First-principles data

When a pair made of a Li substitutional on Ga and a Zn substitutional on Ga in hexagonal GaN (charge -1, spin 1, about Cs symmetry, nucleus: Ga with 4 N at 1.92 to 1.95 Å, 1.95 Å from the atom with the most spin) is calculated with r2SCAN on HSE06 geometries, the ⁶⁹Ga quadrupole coupling constant is 11.0 MHz and the spin-up minus spin-down electron count in the atom's Voronoi cell is -0.005 electrons. When Ga on Al's site next to S on N's site in wurtzite AlN [P63mc] (charge 0, spin 1/2, about Cs symmetry, nucleus: Ga with 3 N at 1.96 to 1.97 Å, 1 S at 2.36 Å and 1 Al at 2.63 Å, part of the defect and with the most spin) is calculated with PBEsol on HSE06 geometries, the ⁶⁹Ga quadrupole coupling constant is 17.2 MHz and the spin-up minus spin-down electron count in the atom's Voronoi cell is 0.242 electrons. We ran DD-PBE0 on HSE06 geometries on a Ga substitutional on Zr in baddeleyite (ZrO2) (charge 0, spin 1/2, about C1 symmetry, nucleus: Ga with 6 O at 1.91 to 2.16 Å, part of the defect, 2.16 Å from the atom with the most spin) (remark: a lower, rearranged state exists) and found that its ⁶⁹Ga quadrupole coupling constant is 24.0 MHz and its spin-up minus spin-down electron count in the atom's Voronoi cell is -0.007 electrons. We ran HSE06 on a pair made of a Be substitutional on Ga and a Ti substitutional on Ga in β-Ga2O3 (charge +1, spin 1/2, on the Ga site with 4 O at a mean 1.84 Å and the Ga site with 6 O at a mean 2.00 Å, about Cs symmetry, nucleus: Ga with 6 O at 1.91 to 2.10 Å, 2.1 Å from the atom with the most spin, mean of 2 alike) and found that its ⁶⁹Ga quadrupole coupling constant is 20.7 MHz, its asymmetry parameter η is 0.18, its spin-up minus spin-down electron count in the atom's Voronoi cell is -0.006 electrons, its atomic s spin population ρ_s (PAW sphere) is -0.003 electrons, its p-orbital spin population in the atom's PAW sphere is -0.006 electrons and its atomic d spin population ρ_d (PAW sphere) is -0.001 electrons.